DFT results

crystal  space group  functional  unscreened plasma frequency along c [eV]  largest principal value of the plasma frequency tensor [eV]
AgBiTe₂  R-3m  r²SCAN+rVV10  0.41  0.41